Calculations on Pb on the Ga site (Pb_Ga) (next to 2 As and 2 Sb) in ordered GaAs₀.₂₅Sb₀.₇₅ (P-4m2) (1-in-16 replacement) with MS1 yield a theoretical gap between filled and empty levels of 0.000 eV.
With PBEsol+D3, we obtain for Se on the P site (Se_P) (site 4 of 6) in AlB₂P₃ (P3m1) (1-in-18 replacement) a theoretical gap between filled and empty levels of 0.000 eV.
Calculations on Re on the Si site (Re_Si) in B20 RuSi (1-in-16 replacement) with HSE06 hybrid DFT yield a theoretical gap between filled and empty levels of 0.000 eV.
Calculations on Al on the Ti site (Al_Ti) in TiSnS₄ (P-3m1) (25% Al-doped) with r2SCAN+D3(BJ)-ATM yield a theoretical gap between filled and empty levels of 0.000 eV.
With HSE06 hybrid DFT, we obtain for a neutral Ga vacancy (V_Ga) (site 2 of 7) in ordered In₀.₁₂₅Ga₀.₈₇₅As₀.₁₂₅Sb₀.₈₇₅ (R3m) (48-atom simulation cell) a theoretical gap between filled and empty levels of 0.000 eV.
With r2SCAN50, we obtain for Ir on the Ge site (Ir_Ge) in orthorhombic MgGeN₂ (1-in-8 replacement) a theoretical gap between filled and empty levels of 4.492 eV, a net spin moment of the cell of 1 μB and a largest spin moment on one atom of 0.514 μB.
Calculations on Hg₇Se₂Te₅ (Cm) with r2SCAN+rVV10 yield a theoretical gap between filled and empty levels of 0.000 eV.
With HSE06 hybrid DFT, we obtain for Ti on the Zr site (Ti_Zr) (site 1 of 2) in ZrPdAs (P6₃/mmc) (1-in-16 replacement) a theoretical gap between filled and empty levels of 0.000 eV and a largest spin moment on one atom of 0.943 μB.
With PBEsol+D3, we obtain for Ga on the Si site (Ga_Si) in β-KSiH₃ (1-in-8 replacement) a theoretical gap between filled and empty levels of 0.421 eV.
Calculations on neutral antisite Sb on the P sublattice (Sb_P) (site 3 of 3) in ordered Ga₀.₅Al₀.₅P₀.₅Sb₀.₅ (Pm) (24-atom simulation cell) with SCAN yield a theoretical gap between filled and empty levels of 0.127 eV.
With M06-2X, we obtain for Tl substituting for Cd in Mg3CdS4 (P-43m) (1 in 8) a theoretical gap between filled and empty levels of 3.136 eV, a net spin moment of the cell of 1 μB and a largest spin moment on one atom of 0.273 μB.
Calculations on a sheet of WO2F2 with HSE06 hybrid DFT yield a theoretical gap between filled and empty levels of 1.347 eV.
Calculations on Ru substituting for Al in chalcopyrite AgAlS2 (I-42d) (1 in 10) with DFT-LDA yield a theoretical gap between filled and empty levels of 0.000 eV.
Calculations on SC16 GaAs (Pa-3) with r2SCANh yield a theoretical gap between filled and empty levels of 0.185 eV.
Calculations on Bi on the Zn site (Bi_Zn) in KZnB₃O₆ (P-1) (1-in-4 replacement) with evGW0@r2SCAN yield a theoretical gap between filled and empty levels of 3.773 eV.
With r2SCAN meta-GGA, we obtain for Sn on the P site (Sn_P) (site 2 of 6) in GaB₂P₃ (Cm) (1-in-12 replacement) a theoretical gap between filled and empty levels of 0.000 eV.